Computed values

## InGa₂As₃ (P3m1), C_As (site 5 of 6), 1 of 18 replaced
PET-OMat-S+D3(BJ) (machine-learned potential) results
substitution energy: 2.13 eV

## fcc Ir (Fm-3m)
LAK results
density of states within about 0.4 eV of the Fermi level: 0.822 states/eV per atom

## CsICl2 (R-3m), (10-10) surface, 7.2 Å film
DFT (r2SCAN) results
ionization energy: 6.17 eV

## HfSnSeS₃ (C2/m)
PBE+D3(BJ) results
bulk modulus: 36 GPa